Calculations on a neutral bismuth-site vacancy (5-fold site) in BiCl (bismuth monochloride) (space group C2/m) (24-atom cell, Cl-rich growth conditions) with LDA (remark: doubtful: it includes the strain energy of another functional's geometry) yield an energy of formation of 0.03 eV.
With PBEsol, we obtain for Zn2Mg2Cd4Se3Te5 (space group Pm) a cell volume per atom of 29.9 Å^3/atom.